Computed values

[r2SCAN meta-GGA] vanadium zinc indium nitride V4ZnInN2 (space group #187): theoretical bandgap = 0.00 eV
[GAM] B11 TiCu, (100) biaxial strain, ε = +1.2% (remark: without LO-TO splitting): highest optical phonon frequency at Γ = 307 cm^-1
[DFT (PBEsol)] Nb3W2 intermetallic (space group #69): volume = 16.7 Å³/atom
[DD-PBE0] InAl3P2As2 (space group #160), pressure: 2 GPa: theoretical min. direct gap = 2.505 eV
[r2SCAN meta-GGA] Rb2NaAlH6 (space group Fm-3m): εs = 7.4
[HSE06 hybrid DFT] ordered TiSi0.5Ge0.5 (space group #10) (remark: without LO-TO splitting): highest optical phonon frequency at Γ = 355 cm^-1
[r2SCAN meta-GGA] cobalt disilicide (space group #140), pressure: 1.5 GPa: relative volume change = -0.758 %
[HSE06 hybrid DFT] NaNCO (space group R3m): unit cell dimension a = 3.646 angstrom, c = 15.10 angstrom, D_calc = 1.863 g/cm^3, average distance from each atom to its closest neighbor = 1.510 angstrom; vs measured: a = 3.576, c = 15.1 Å, density = 1.937 g/cm³ (F5_1 type)
[r2SCAN meta-GGA] AlBP2 (space group #115), -1.5% strain along [110], no Poisson relaxation: theoretical min. direct gap = 0.990 eV
[DFT (PBEsol)] indium gallium aluminum phosphide In3GaAl3P7 (space group #160): transverse elastic wave velocity in the polycrystal = 3.237 km/s, elastic-constant Debye temperature TD = 380.7 K
[r2SCAN meta-GGA] Na2CdSnS3Se (space group #8): maximum phonon frequency at Γ (simulation cell) = 339.5 cm^-1
[DFT-LDA] Ca4MgTe3S2 (space group #44) (remark: doubtful): electron effective mass = 0.43 mₑ